With r2SCAN meta-GGA, we obtain for monoclinic Ge₃Hf₂SiV₆ in C2 (on the lattice of Hf2Ta6SiGe3) a mean distance to the nearest neighbour of 2.586 Å and a mean distance from the V site to its 15 nearest neighbours of 3.085 Å.

Calculations on GaAl6BN8 in P3m1 (on the lattice of InAl6BN8) with HSE06 hybrid DFT yield a mean distance to the nearest neighbour of 1.852 Å and a mean distance from the Ga site to its 4 nearest neighbours of 1.942 Å.

With DFT (PBEsol), we obtain for tetragonal GdKO₆Ru₂ in P4/mmm (on the lattice of KLaRu2O6) a mean distance to the nearest neighbour of 2.093 Å and a mean distance from the Gd site to its 12 nearest neighbours of 2.635 Å.

Calculations on trigonal ReS₂Se₄W₂ in P3m1 (on the lattice of ReTi2S2Se4) with r2SCAN+rVV10 yield a mean distance to the nearest neighbour of 2.507 Å and a mean distance from the W site to its 6 nearest neighbours of 2.554 Å.

With r2SCAN meta-GGA, we obtain for monoclinic AlPd₂Sn in P2₁/c (-2.4% uniaxial strain along [001], other dimensions held) a mean distance to the nearest neighbour of 2.540 Å, a shortest distance from Al to its first shell of neighbours of 2.494 Å and a longest distance from Al to its first shell of neighbours of 3.018 Å.

With DFT (PBEsol), we obtain for monoclinic Fe₂Ni₅Pd₄Pt in Pm (+2.25% biaxial strain in the (001) plane, other dimensions held) a mean distance to the nearest neighbour of 2.551 Å, a shortest distance from Pd to its first shell of neighbours of 2.586 Å and a longest distance from Pd to its first shell of neighbours of 2.795 Å.

Calculations on tetragonal Al₆CaSc in P4/mmm (+3% biaxial strain in the (001) plane, other dimensions held) with r2SCAN meta-GGA yield a mean distance to the nearest neighbour of 2.971 Å, a shortest distance from Sc to its first shell of neighbours of 2.945 Å and a longest distance from Sc to its first shell of neighbours of 3.047 Å.

With DFT (PBEsol), we obtain for Fe2Mo in P63/mmc (+1.5% biaxial strain in the (11-20) plane, other dimensions held) (remark: doubtful) a mean distance to the nearest neighbour of 2.425 Å, a shortest distance from Fe to its first shell of neighbours of 2.251 Å and a longest distance from Fe to its first shell of neighbours of 2.385 Å.

Calculations on monoclinic N₆Ta₅V₃ in C2/m with r2SCAN meta-GGA yield a mean distance to the nearest neighbour of 2.076 Å, a lattice constant a of 6.096 Å, a lattice constant b of 8.209 Å, a lattice constant c of 6.098 Å, a β of the conventional cell of 90.09 ° and a mean distance from the V site to its 4 nearest neighbours of 2.087 Å.

Calculations on hexagonal B₂Hf (+3% uniaxial strain along [1-100], other dimensions held) with r2SCAN meta-GGA yield a mean distance to the nearest neighbour of 2.053 Å, a shortest distance from B to its first shell of neighbours of 1.818 Å and a longest distance from B to its first shell of neighbours of 1.872 Å.

Calculations on cubic Cl₆K₂Ta in Fm-3m (+1% biaxial strain in the (110) plane, other dimensions held) with r2SCAN meta-GGA yield a mean distance to the nearest neighbour of 2.646 Å, a shortest distance from K to its first shell of neighbours of 3.491 Å and a longest distance from K to its first shell of neighbours of 3.526 Å.

With HSE06 hybrid DFT, we obtain for rhombohedral CdPb₄S₄Se in R3m (on the lattice of Pb4GeS4Se) a mean distance to the nearest neighbour of 2.917 Å and a mean distance from the Cd site to its 6 nearest neighbours of 2.837 Å.

With r2SCAN meta-GGA, we obtain for NiIr2Cu5 in Pmmm (on the lattice of NiAg2Cu5) a mean distance to the nearest neighbour of 2.602 Å and a mean distance from the Ir site to its 12 nearest neighbours of 2.631 Å.

Calculations on IrRh5Al8 in P2/m (+1.5% biaxial strain in the (001) plane, other dimensions held) with r2SCAN meta-GGA yield a mean distance to the nearest neighbour of 2.534 Å, a shortest distance from Al to its first shell of neighbours of 2.515 Å and a longest distance from Al to its first shell of neighbours of 3.117 Å.

With r2SCAN+D3(BJ), we obtain for monoclinic C₂₈H₁₆N₂ in C2/c (+1.2% shear strain between [010] and [001]) a mean distance to the nearest neighbour of 1.162 Å, a shortest distance from C to its first shell of neighbours of 1.080 Å and a longest distance from C to its first shell of neighbours of 1.431 Å.

With DFT (PBEsol), we obtain for orthorhombic GeO₄Sr₂ in Cmce (on the lattice of Sr2SnO4) a mean distance to the nearest neighbour of 2.137 Å and a mean distance from the Ge site to its 6 nearest neighbours of 1.990 Å.

With r2SCAN meta-GGA, we obtain for O₂V(R) (+0.75% shear strain between [110] and [001]) a mean distance to the nearest neighbour of 1.911 Å, a shortest distance from O to its first shell of neighbours of 1.909 Å and a longest distance from O to its first shell of neighbours of 1.929 Å.

Calculations on trigonal MoPd₃Si₅ in P3m1 (on the lattice of MoNi3Si5) with r2SCAN meta-GGA yield a mean distance to the nearest neighbour of 2.313 Å and a mean distance from the Pd site to its 8 nearest neighbours of 2.366 Å.

Calculations on tetragonal Co₄Mn₃Pt in P-4m2 (+4.5% shear strain between [100] and [001]) with DFT (PBEsol) (remark: doubtful) yield a mean distance to the nearest neighbour of 2.422 Å, a shortest distance from Pt to its first shell of neighbours of 2.520 Å and a longest distance from Pt to its first shell of neighbours of 2.649 Å.

Calculations on trigonal AuScSe₂ in P3m1 (on the lattice of AgScSe2) with DFT (PBEsol) yield a mean distance to the nearest neighbour of 2.577 Å and a mean distance from the Au site to its 4 nearest neighbours of 2.635 Å.

Calculations on tetragonal CuLu₂O₄ in I4/mmm (on the lattice of Gd2CuO4) with DFT (PBEsol) yield a mean distance to the nearest neighbour of 2.104 Å and a mean distance from the Lu site to its 4 nearest neighbours of 2.235 Å.

With r2SCAN meta-GGA, we obtain for Ba2SbGeAs in P21/m (on the lattice of Ba2SbSnAs) a mean distance to the nearest neighbour of 2.845 Å and a mean distance from the Ge site to its 3 nearest neighbours of 2.724 Å.

Calculations on B2 MnPd in Pm-3m (+2.4% biaxial strain in the (001) plane, other dimensions held) with DFT (PBEsol) (remark: not the ground state) yield a mean distance to the nearest neighbour of 2.701 Å, a shortest distance from Mn to its first shell of neighbours of 2.701 Å and a longest distance from Mn to its first shell of neighbours of 2.701 Å.

With r2SCAN meta-GGA, we obtain for rhombohedral BiCsInTl in R3m (on the lattice of CsLiTlBi) a mean distance to the nearest neighbour of 3.212 Å and a mean distance from the In site to its 6 nearest neighbours of 3.083 Å.